DFT results

Formula; Case; Functional; Remark; Oxygen-17 quadrupolar coupling C_Q [MHz]; Asymmetry ηQ of the quadrupole coupling tensor
amorphous InGaZnO4 generated with a cooling rate of 3 K/ps; "O atom (bonded to 1 In, 2 Ga and 1 Zn; 2.77 Å from the defect) at an O vacancy holding one H (charge -1; as H on metal; the missing O was bonded to 3 In; nearest metals In at 1.6 Å, In at 2.1 Å, In at 2.2 Å, Ga at 2.9 Å and Ga at 3.5 Å)"; r2SCAN; "such values missed their lab check; a learned potential made the glass; metals trap two of the electrons, and in HSE06 such forms are almost never as stable as charge +1"; 4.90; 0.52